Computed values

triclinic Al3Sr3N5 in No. 2 | r²SCAN | εs: 15.0
tetragonal Fe2Ba2As4O11 in No. 140 | r2SCAN+U and HSE06 | εs: 9.3
AgIn3P2Te2 in P-4m2 | r2SCAN and r2SCAN+rVV10 | εs: 12.9
rhombohedral SmTlSe2 in No. 166 | r2SCAN and r2SCAN+rVV10 | εs: 21.0
monoclinic CaNb2O21P6 in No. 12 | r²SCAN | εs: 8.2
rhombohedral In7Te10 in No. 155 | r2SCAN and r2SCAN+rVV10 | εs: 12.1
monoclinic MgAg2SiSe3S in No. 8 | r²SCAN | εs: 8.5
rhombohedral MoTeO6 in No. 148 | r²SCAN | εs: 53.9
monoclinic LaSbO4 in No. 14 | r²SCAN | εs: 15.3
CaPdF6 in P-31c | r²SCAN | εs: 5.2
monoclinic Cu3O2H2F4 in No. 14 | r2SCAN and HSE06 | εs: 6.0
tetragonal VDyO4 in No. 88 | r²SCAN | εs: 15.3